We ran r²SCAN on Co₂Ru₅ [C2/m, No. 12] (120° spiral magnetic order) and found that its net magnetic moment μ is 0.0 μB per atom.

When NbCo2Pt [Fm-3m] is calculated with r²SCAN, the net magnetic moment μ is 0.9 μB per atom.

We ran MS0 on MoRbBr₆ [R3̄m, No. 166] and found that its net magnetic moment μ is 0.1 μB per atom.

We ran GGA-PBEsol on AgCo [P2₁/m, No. 11] and found that its net magnetic moment μ is 0.9 μB per atom.

We ran PBEsol+SOC on CoRh₃ [Pm3̄m, No. 221] and found that its net magnetic moment μ is 0.7 μB per atom.

We ran WC on Al₂Co₅Ti₃ [P4/mmm, No. 123] and found that its net magnetic moment μ is 0.2 μB per atom.

We ran GGA-PBEsol on Ni₄Si [P4/nmm, No. 129] and found that its net magnetic moment μ is 0.1 μB per atom.

We ran r²SCAN on a sheet of CrTe2 and found that its net magnetic moment μ is 0.9 μB per atom.

We ran GGA-PBEsol on In₅Rh₄Fe [P4/mmm, No. 123] (constrained to the FeCo₄In₅ lattice) (remark: doubtful) and found that its net magnetic moment μ is 0.0 μB per atom.

When NiRh3Co4 [P4mm] (-1.5% uniaxial strain along [110]) is calculated with GAM, the net magnetic moment μ is 1.3 μB per atom.

We ran LDA on MoNbBa₂O₆ [Fm3̄m, No. 225] (under an applied pressure of 10 GPa) (remark: not the ground state) and found that its net magnetic moment μ is 0.0 μB per atom.

We ran r2SCAN+rVV10 on C6H14Cl4CoSb2 [P21/c] and found that its net magnetic moment μ is 0.1 μB per atom.

We ran GGA-PBEsol on GaCrB₂O₆ [R3̄, No. 148] (uniaxial strain ∥ [0001]: +2.25%) and found that its net magnetic moment μ is 0.3 μB per atom.

We ran LDA on Cr₂Ti₂HfN₅ [R3m, No. 160] (-3.6% isotropic strain within the (101̄0) plane) and found that its net magnetic moment μ is 0.4 μB per atom.

We ran r²SCAN on Y2CoAuO6 [R-3] (remark: doubtful) and found that its net magnetic moment μ is 0.2 μB per atom.

When trirutile Cr₂TeO₆ (antiferromagnetic order between adjacent (100) planes) is calculated with r2SCAN0, the net magnetic moment μ is 0.0 μB per atom.

When MgCdCo2Te4 [I-4m2] is calculated with r²SCAN, the net magnetic moment μ is 0.3 μB per atom.

When Ga₂MnV₃C₂ [P3m1, No. 156] is calculated with optB88-vdW, the net magnetic moment μ is 0.3 μB per atom.

When Al₅CoFe₄ [P4/mmm, No. 123] is calculated with N12, the net magnetic moment μ is 0.2 μB per atom.

We ran GGA-PBEsol on Fe₄Se₅ [Cmcm, No. 63] (remark: not the ground state) and found that its net magnetic moment μ is 0.6 μB per atom.

When NiCo₂Fe₉ [P4/mmm, No. 123] is calculated with GGA-PBEsol, the net magnetic moment μ is 2.2 μB per atom.

We ran r2SCAN+rVV10 on MnTiTe₄ [P3̄m1, No. 164] (+3% isotropic strain within the (0001) plane) and found that its net magnetic moment μ is 0.5 μB per atom.

When MnPbLi₂Cl₆ [P1̄, No. 2] (moments aligned ↑↑↓) is calculated with GGA-PBEsol, the net magnetic moment μ is 0.2 μB per atom.

We ran HSE on Ni₂MnRhSe₈ [C2/m, No. 12] (under an applied pressure of 1 GPa) (remark: not the ground state) and found that its net magnetic moment μ is 0.2 μB per atom.

We ran HSE on Cu₁₀RuCo [Cm, No. 8] (ordered, space group Cm) and found that its net magnetic moment μ is 0.2 μB per atom.

We ran r²SCAN on MnCa₂SbO₆ [C2/m, No. 12] (shear strain of +1.2% between the [001] and [010] directions) (remark: not the ground state) and found that its net magnetic moment μ is 0.4 μB per atom.

We ran LDA on Ag₉Cr₂Ti [P4/mmm, No. 123] and found that its net magnetic moment μ is 0.9 μB per atom.

We ran rVV10 on PtCo₆Rh [P6̄m2, No. 187] and found that its net magnetic moment μ is 1.4 μB per atom.

When Al₂Co₃ [R3̄m, No. 166] is calculated with BLYP, the net magnetic moment μ is 0.5 μB per atom.

When VZrHfS₆ [Cm, No. 8] (antiferromagnetic order between adjacent (010) planes) is calculated with LDA, the net magnetic moment μ is 0.0 μB per atom.

We ran r²SCAN on PtMn₂Sc₃Ge₃ [Amm2, No. 38] (ferromagnetic order) and found that its net magnetic moment μ is 0.8 μB per atom.

We ran GGA-PBEsol on Pd₄Pt₃Fe₄Mn [Pmmm, No. 47] (remark: not the ground state) and found that its net magnetic moment μ is 1.5 μB per atom.